Computed values

Compound; System; Theory; Remark; Polar displacement in the film's middle as a share of the bulk's (along the bulk's direction) [%]; Polar displacement of the cations relative to the anions in the film's middle (in-plane magnitude) [Å]; Polar displacement of the cations relative to the anions in the film's middle (toward the positive face) [Å]
(0001) slab in vacuum with 6 cation layers cleaved from bulk wurtzite ZnO (space group P6_3mc); 2 × 2 in-plane supercell, 1 O²⁻ added at the face P points toward and 1 removed at the opposite face, per 36 Å²; r2SCAN+rVV10; not checked against measurements; 102; 0.001; 0.640